1. HfZr$_3$O$_8$ (I$\bar{4}$2m, tetragonal): LAK energy of mixing from HfO2 and ZrO2 in the P42/nmc structure 0.743 meV/atom
2. HZO (I4$_1$/a, tetragonal): LAK energy of mixing from HfO2 and ZrO2 in the P42/nmc structure 0.652 meV/atom